First-principles data

We ran r2SCAN+SOC on KAgPbF6 in P312 and found that its CBM effective mass is 0.93 mₑ.

We ran optB88-vdW on rhombohedral Sn3HfS5Se3 in R3m, no. 160 and found that its CBM effective mass is 0.43 mₑ.